First-principles data

A substitutional Ti impurity at the Hf site (TiHf) in tetragonal hafnium silicate (HfSiO4) (I4_1/amd) (charge -2, spin 1, about Cs symmetry, nucleus: Si with 4 O at 1.60 to 1.64 Å, 3.66 Å from the atom with the most spin, mean of 2 alike) was studied in PBEsol on HSE06 geometries, where its net spin within the atom's Voronoi cell equals 0.005 electrons.
Ag on Hf's site in HfZrO4 (Pc) (polar orthorhombic phase, Hf and Zr in alternate (001) planes, charge +1, spin 1, about C1 symmetry, nucleus: Zr with 7 O at 2.02 to 2.26 Å, 4.37 Å from the atom with the most spin) was studied in PBEsol on HSE06 geometries (remark: a lower, rearranged state exists), where its net spin within the atom's Voronoi cell equals -0.009 electrons.
A substitutional Ni impurity at the Si site (NiSi) in 3C-silicon carbide (F-43m) (3C polytype, charge 0, spin 1, about Cs symmetry, nucleus: C with 3 Si at 1.88 to 1.90 Å and 1 Ni at 1.96 Å, 1.96 Å from the atom with the most spin) was studied in r²SCAN on HSE06 geometries, where its net spin within the atom's Voronoi cell equals -0.027 electrons.
N on O's site next to Ta on Hf's site in monoclinic HfO2 (P21/c) (charge +1, spin 1/2, on the O site with 3 Hf at a mean 2.08 Å, about C1 symmetry, nucleus: Hf with 6 O at 2.03 to 2.24 Å and 1 N at 2.22 Å, 2.22 Å from the atom with the most spin) was studied in hybrid DFT (HSE06) (remark: this charge is never the stable one), where its net spin within the atom's Voronoi cell equals -0.006 electrons, its atomic p spin population ρ_p (PAW sphere) equals -0.001 electrons and its atomic d spin population ρ_d (PAW sphere) equals -0.008 electrons.
A substitutional Zn impurity at the La site (ZnLa) in hexagonal lanthana (charge +1, spin 1, about Cs symmetry, nucleus: La with 7 O at 2.34 to 2.77 Å, 2.76 Å from the atom with the most spin) was studied in r²SCAN on HSE06 geometries (remark: a lower, rearranged state exists), where its net spin within the atom's Voronoi cell equals -0.011 electrons.
The In-Se pair (InSi–SeSi) in diamond cubic silicon (Fd-3m) (charge 0, spin 1/2, about C3v symmetry, nucleus: Si with 4 Si at 2.35 to 2.36 Å, 5.82 Å from the atom with the most spin, mean of 3 alike) was studied in r²SCAN on HSE06 geometries (remark: probably depends on the cell's size), where its net spin within the atom's Voronoi cell equals 0.005 electrons.
Within PBEsol on HSE06 geometries, the Ga-vacancy pair (GaSi–VSi) in zinc-blende Si0.5Ge0.5 (an ordered alloy, charge 0, spin 1/2, about C1 symmetry, nucleus: Si with 4 Ge at 2.39 to 2.42 Å, 6.0 Å from the atom with the most spin) is found to have a net spin within the atom's Voronoi cell of 0.023 electrons.
Within PBEsol on HSE06 geometries, the F-Y pair (FO–YZr) in baddeleyite (zirconium dioxide) (charge -1, spin 1/2, on the O site with 3 Zr at a mean 2.09 Å, about C1 symmetry, nucleus: Zr with 7 O at 2.05 to 2.29 Å, 5.71 Å from the atom with the most spin) is found to have a net spin within the atom's Voronoi cell of 0.014 electrons.
A substitutional Cd impurity (CdC) in cubic carbon (C) (Fd-3m) (charge -1, spin 1/2, about C3v symmetry, nucleus: Cd with 12 C at 1.90 to 2.60 Å, part of the defect, 1.94 Å from the atom with the most spin) was studied in r²SCAN on HSE06 geometries, where its net spin within the atom's Voronoi cell equals 0.115 electrons.
The Sc-Zr pair (ScAl–ZrAl) in wurtzite aluminum nitride (charge 0, spin 1/2, about C1 symmetry, nucleus: Sc with 4 N at 2.05 to 2.10 Å, part of the defect, 3.02 Å from the atom with the most spin) was studied in r²SCAN on HSE06 geometries, where its net spin within the atom's Voronoi cell equals 0.287 electrons.
Within DD-PBE0 on HSE06 geometries, the S-S pair (SP–SP) in zinc-blende gallium phosphide (charge +1, spin 1/2, about C2v symmetry, nucleus: P with 4 Ga at 2.35 to 2.36 Å, 9.7 Å from the atom with the most spin, mean of 4 alike) (remark: this charge is never the stable one) is found to have a net spin within the atom's Voronoi cell of 0.002 electrons.
Within hybrid DFT (HSE06), the Al-Al pair (AlY–AlY) in cubic yttria (charge +1, spin 1/2, on the Y site with 6 O at a mean 2.28 Å and the Y site with 6 O at a mean 2.28 Å, about C1 symmetry, nucleus: Y with 6 O at 2.22 to 2.38 Å, 4.68 Å from the atom with the most spin) (remark: a lower, rearranged state exists) is found to have a net spin within the atom's Voronoi cell of 0.003 electrons, an atomic p spin population ρ_p (PAW sphere) of 0.004 electrons, an atomic d spin population ρ_d (PAW sphere) of 0.002 electrons and a f-projected spin magnetization within the atom's PAW sphere of 0.001 electrons.